Computed values

r2SCAN run on rutile germanium dioxide, antimony incorporated on the germanium sublattice, net charge +1 e finished: Sb displacement from the ideal lattice site = 0.00 Å